1. α-cristobalite SiO2(101) with 4.9 single silanols per nm², etch step (*O)3Si(SH) + HF(g) + H2O(g) → (*O)3SiF + H2O(g) + H2S(g) (HF replacing SH, with H2O as the proton's relay), 1.63 nm² cell: r2SCAN+rVV10 (remark: this method missed its lab check on barriers) E(TS) − E(adsorbed reactants) 1.09 eV, transition-state energy minus the sum of the isolated reactant energies -0.19 eV, reverse barrier height measured from the adsorbed product state 1.54 eV
2. H-terminated Si(100)-(2×1) (one H per dimer atom), etch step H2O2(g) → H2O (near the surface, with no covalent bond to it) + O (on a further Si and its neighbour Si), with the surface's Si-Si parted (the first reaction of H2O2 near the Si-Si dimer bond of (*Si)2(*SiH)SiH; biaxially strained by +2%), 1.23 nm² cell: r2SCAN+rVV10 (remark: this method missed its lab check on barriers; another bond may react more easily) E(TS) − E(adsorbed reactants) 0.75 eV, transition-state energy minus the sum of the isolated reactant energies 0.45 eV, ΔE‡_rev 5.49 eV, effective activation energy Ea,eff (greatest rise from any state to any later state) 0.75 eV